{"formula": "AlCoGe", "sg": "P4/nmm", "case": "(110) biaxial strain, ε = +2%", "xc": "PET-OMat-S (machine-learned potential)", "lowest optical phonon frequency at Γ (imaginary shown as negative) [cm⁻¹]": 130.4}